First-principles data

| Crystal | Symmetry | System | measured | Theory | Remark | Result |
|---|---|---|---|---|---|---|
| La2NiSnO6 | P21/c | - | - | PBE | - | magnetic moment 0.20 Bohr magnetons per atom |
| gamma-GaSe | R3m | +3% biaxial strain in the (0001) plane | unstrained GaSe (γ, R3m): highest zone-centre phonon 307.4 cm⁻¹ (single crystal, 298 K, A1 mode, Raman scattering) | PBE+D3(BJ) | without LO-TO splitting | highest-frequency Γ mode without LO–TO splitting 296 cm⁻¹ |